First-principles data

Ta<sub>4</sub>V<sub>7</sub>Os<sub>2</sub>Ir<sub>3</sub> [#1] by DFT (r2SCAN) → magnetic moment 0.00 μB per atom
CaGe3Br8 [R-3m] by r²SCAN+rVV10 → calculated density 4.16 g cm⁻³, energy above the lowest-energy combination of other phases 17 meV/atom, cohesion energy 3.17 eV/atom
LuFe<sub>2</sub>O<sub>4</sub> [#166] by r²SCAN+U+rVV10 → formation energy from the elements -2.39 eV/atom
Nb<sub>2</sub>PtC [#194] by DFT (r2SCAN) → shear elastic modulus 73 GPa, elastic modulus (E) 198 GPa
PbHfS<sub>3</sub> [#62] by r²SCAN+rVV10 → calculated density 6.81 g cm⁻³, energy above the lowest-energy combination of other phases -17 meV/atom, cohesion energy 5.17 eV/atom [observed: density = 6.84 g/cm³ (orthorhombic, X-ray density)]
Ni<sub>6</sub>CuAl [#123] by DFT (r2SCAN) → magnetic moment 0.36 μB per atom
CsCr2F5 [P-62m] by r²SCAN+U → mean atomic volume 17.4 Å^3/atom
NaCr<sub>2</sub>F<sub>6</sub> [#2] by r²SCAN+U (remark: the magnetic order is undecided) → largest atom-resolved magnetic moment 3.08 μB, volume magnetization μ<sub>0M</sub> 0.63 T, magnetic energy difference ΔE = E<sub>other</sub> − E<sub>FM</sub> (lowest-energy other order) 1 meV per magnetic atom